peroxide center from intrinsic hole trapping in amorphous InGaZnO4 (q = +2), on atoms within a few Å of an O site at the top of the valence band, originally bonded to Zn at 1.91 Å, In at 2.04 Å, In at 2.10 Å
functional: DD-PBE0
remark: a learned potential made the glass; not checked against measurements, and a related check on crystals missed; one site in one model
E_CBM - E(+2/0): 1.97 eV
E(+2/0) - E_VBM: 1.46 eV